Crystal & System & Theory & Remark & Result \\
\hline
pristine β-Si$_{3}$N$_{4}$(0001) & surface N atom (bonded to Si, and to S of the adsorbate; 1.1 Å above the adsorbate-free surface's top heavy atom; one of 2 alike) beside reacted SF6 (split into F2S (on N) and 4 × F (on Si)), coverage 0.67 per nm² & PBEsol ΔSCF on r2SCAN+rVV10 geometries & its lab check passed, but had no case like this; the surface is metastable, as it has a lower form; other products may be lower & N 1s core ionization energy (relative to the vacuum level of the surface with no adsorbate, calibrated using one experimental peak) 404.06 eV; XPS chemical shift of N 1s from the substrate component 1.24 eV \\
NH$_{2}$-terminated α-cristobalite SiO$_{2}$(101) (4.9 NH$_{2}$/nm²) & surface N atom (bonded to 2 H and Si, and to Hf of the adsorbate; level with the adsorbate-free surface's top heavy atom) beside intact adsorbed HfCl4, coverage 0.61 per nm² & PBEsol ΔSCF on r2SCAN+rVV10 geometries & its lab check passed, but had no case like this; one of several forms of this termination; the surface is metastable, as it has a lower form & N 1s core ionization energy (relative to the vacuum level of the surface with no adsorbate, calibrated using one experimental peak) 403.87 eV \\
monoclinic HfO$_{2}$($\bar{1}$11) fluorinated to 18.3 F atoms/nm² & N atom (bonded to 2 C and Ta, and to Hf of the surface; N-C 1.49 Å, N-Ta 2.08 Å, N-surface Hf 2.36 Å) of intact adsorbed Ta(NMe2)5, coverage 0.76 per nm² & r2SCAN ΔSCF on r2SCAN+rVV10 geometries & its lab check passed, but had no case like this; the surface is metastable, as it has a lower form; a bond of the surface opens & N 1s core ionization energy (relative to the vacuum level of the surface with no adsorbate, calibrated using one experimental peak) 406.35 eV \\
clean (10$\bar{1}$0)-oriented AlN surface & N atom (in C4H12N2Sn; bonded to 2 C and Sn, and to Al of the surface) of reacted Sn(NMe2)4 (split into C4H12N2Sn (on Al and N), C2H6N (on Al and N) and C2H6N (on Al)), coverage 0.59 per nm² & r2SCAN ΔSCF on r2SCAN+rVV10 geometries & its lab check passed, but had no case like this; other products may be lower & N 1s core ionization energy (relative to the vacuum level of the surface with no adsorbate, calibrated using one experimental peak) 402.81 eV; XPS chemical shift of N 1s from the substrate component 1.70 eV; N 1s CLS in the initial-state approximation, relative to the substrate peak 1.32 eV; final-state contribution to the N 1s core-level shift relative to the substrate peak 0.38 eV \\